{"formula": "Cs2S3Sn", "sg": "C2/m, no. 12", "xc": "HSE06 hybrid DFT", "theoretical band gap [eV]": 3.48}
{"formula": "RbOCN", "sg": "Cm", "xc": "r2SCAN+rVV10", "volume [Å³ per atom]": 17.9}